Simulation summary

Crystal; Case; Functional; Calculated minimum direct band gap [eV]
SrIn2SnO6 (strontium indium tin oxide); film with its surfaces parallel to the (11-20) planes, about 11 Å thick (on the ordered crystal's own axes); WC; 1.962